Simulation summary

formula  system  method  remark  shortest pseudocubic lattice parameter [Å]  second-longest pseudocubic lattice parameter [Å]  largest pseudocubic lattice parameter [Å]
Ce-doped polar orthorhombic Hf$_{0.5}$Zr$_{0.5}$O$_2$ (Pca2₁) with Ce on 6.25% of cation sites  on a (111) polar-phase template at -1% epitaxial strain, in its own energetically favored orientation, one Hf$_{15}$Zr$_{15}$Ce$_2$O$_{64}$ quasirandom configuration  DFT (r2SCAN)  not checked against measurements  5.066  5.095  5.256
charge-compensated Sc-doped tetragonal Hf$_{0.5}$Zr$_{0.5}$O$_2$ (P42/nmc) with Sc on 6.25% of cation sites and vacancies on 1.56% of O sites  on a (111) polar-phase template at +1% epitaxial strain, in its own energetically favored orientation, one Hf$_{15}$Zr$_{15}$Sc$_2$O$_{63}$ quasirandom configuration  DFT (LDA)  not checked against measurements  5.039  5.042  5.113
silicon-doped tetragonal-phase HfO$_2$ (P42/nmc), doping level 12.5% of cation sites  cell and ions relaxed to zero stress, single Hf$_{28}$Si$_4$O$_{64}$ SQS cell  r²SCAN+rVV10  not checked against measurements; the tetragonal cell is distorted, and is tetragonal only on average  5.000  5.025  5.221
monoclinic (P21/c) HfO2 with N on 1.56% of the anion sites and F on 1.56% of the anion sites  fully relaxed Hf$_{32}$O$_{62}$NF supercell  DFT (PBEsol)  not checked against measurements  5.106  5.174  5.278